Zr₂MnRh (P4/mmm); MACE-MPA-0 (machine-learned potential); lowest optical phonon frequency at Γ (imaginary shown as negative) 92.10 cm-1
Sr2SnO4 (P42/ncm), Cr substituting for Sn, 1 in 4; PBEsol+DMFT; largest local d moment surviving at long times in the paramagnet 2.064 μ_B; highest instantaneous on-site magnetic moment of the d electrons 2.379 μ_B
Mg₂ZrPt₃ (P3̄m1); HSEsol; near-Fermi-level density of states (DOS, window half-width ≈ 0.4 eV) 0.396 states/eV per atom
orthorhombic ZnGeN₂ (Pna2₁), (010) facet, film 9.6 angstroms in thickness; HSE06; calculated minimum vertical band gap 2.916 eV [expt.: bulk ZnGeN2 (Pna21): band gap 3.3 eV (approximate value)]
K₂HgSnSe₄ (I4̄2m), In replacing Hg, sublattice concentration 1/4; mBEEF; calculated largest eigenvalue gap in the neighborhood of the Fermi level 1.681 eV [expt.: undoped K2HgSnSe4 (tetragonal): band gap 2.01 eV]
Co₇Ge₃Si (P3m1); PET-OMat-S (machine-learned potential); elastic stiffness constant C44 54.22 GPa; Poisson's ratio (Voigt–Reuss–Hill average) 0.344
LaMn₂BSi₂ (P4/mmm); HSE06; near-Fermi-level density of states (DOS, window half-width ≈ 0.4 eV) 0.229 states/eV per atom
BaCaIr2N2 (P-4m2), Na substituting for Ca, 1 in 4; SCAN+rVV10 (remark: doubtful); near-Fermi-level density of states (DOS, window half-width ≈ 0.4 eV) 0.416 states/eV per atom
Mn₂CoIrNi₅ (Cm); LAK; calculated band gap 0.00 eV
Hf₂Nb₂CN₂ (Imm2), (010) facet, film 11.1 angstroms in thickness; vdW-DF3-opt1; E_vac − E_F 3.54 eV
YAgSTe (P2₁); r²SCAN+rVV10; CBM effective mass 0.45 m₀
RbCaCO3F (P-6m2), (11-20) surface, 12.8 Å film; r2SCAN; ionisation energy 5.81 eV
MnFeCu₄Ga₆ (I4/mmm); HSE06 (remark: doubtful: it includes the strain energy of another functional's geometry); ΔH_f 0.07 eV atom⁻¹
Ba₄PoI₄ (C2/m), S replacing I (5-fold site), sublattice concentration 1/12; r²SCAN+SOC (remark: doubtful: it includes the strain energy of another functional's geometry); substitution energy -1.26 eV
Ba2HgSb2 (Cmc21), neutral Hg vacancy, 30-atom cell, from the pure elements; r²SCAN+rVV10 (remark: doubtful: it includes the strain energy of another functional's geometry); E_f 1.74 eV
MgRh₂Al (P4/mmm), (110) facet, film 6.4 angstroms in thickness; WC (remark: doubtful); near-Fermi-level density of states (DOS, window half-width ≈ 0.2 eV) 0.594 states/eV per atom
Ti₂Si (I4/mcm), (100) facet, film 15.2 angstroms in thickness; HSE06; calculated band gap 0.00 eV
CaZn₃Ge₂ (C2/m), (110) facet, film 7.8 angstroms in thickness; r2SCAN; surface energy 0.75 J m⁻²
Li₃Ba₂NbN₄ (C2/c), neutral Ba monovacancy, simulation box of 60 atoms; r2SCAN; mean outward NN displacement Δr around the defect -0.055 Å; maximum host-atom displacement 0.774 Å
RbLaW₂O₈ (C2/m), Cl replacing O (site 4 of 5), sublattice concentration 1/16; HSE06; unit-cell parameter a 10.52 Å; unit cell dimension b 11.15 Å; c lattice constant 7.715 Å; average distance from the dopant atom to the nearest neighboring atom 2.401 Å; ΔV/V (per-atom volumes) 4.276 %
Y₂CuZnAs₂O₂ (P4̄m2), neutral Zn monovacancy, simulation box of 32 atoms; r²SCAN+SOC; near-Fermi-level density of states (DOS, window half-width ≈ 0.4 eV) 0.292 states/eV per atom
TiTaMo₃ (Fmm2); BEEF-vdW; calculated band gap 0.00 eV
Rb₂SiH₅F (I4mm), (100) facet, film 8.6 angstroms in thickness; HSE06; EA 1.41 eV
CdHg2Se3 (Cc), (010) surface, 6.5 Å film; PBEsol; EA 4.45 eV
In₂AlSb₃ (Cm); HSE12s+SOC; near-Fermi-level density of states (DOS, window half-width ≈ 0.2 eV) 0.363 states/eV per atom
FePd3 (I4/mmm), (100) surface, 3.8 Å film; r²SCAN+SOC; net spin moment 1.14 μ_B/atom
PtSTe (Pm), P replacing Te (site 1 of 4), sublattice concentration 1/8; HSE06+D3(BJ); near-Fermi-level density of states (DOS, window half-width ≈ 0.4 eV) 0.150 states/eV per atom
LaAu2 (Imma); HSE12s; near-Fermi-level density of states (DOS, window half-width ≈ 0.2 eV) 0.648 states/eV per atom
CaPtCuGa2 (P4/nmm), (100) surface, 8.5 Å film; r²SCAN+SOC (remark: doubtful: it includes the strain energy of another functional's geometry); surface energy 1.11 J m⁻²
HfAu₂Al (P6₃/mmc), (101̄0) facet, film 3.8 angstroms in thickness; PBEsol; near-Fermi-level density of states (DOS, window half-width ≈ 0.2 eV) 1.089 states/eV per atom
In₂GaPSb₂ (P3m1), (112̄0) facet, film 8.7 angstroms in thickness; PBEsol; surface energy 0.47 J m⁻²
LaSnSbO6 (P312), (11-20) surface, 10.7 Å film; r2SCAN; ionisation energy 7.18 eV